First-principles data

compound, symmetry, case, functional, θ_D from elastic constants [K]
orthorhombic Bi2Ti3Sb, Cmcm, -, DFT (PBEsol), 298.7
rhombohedral Sc2SbS, R-3m, on the lattice of Sc2BiS, DFT (PBEsol), 370.0
tetragonal OsCrTa2, P4/mmm, -, DFT (r2SCAN), 366.5
orthorhombic Nb3C4, Immm, on the lattice of Nb3B4, DFT (PBEsol), 603.8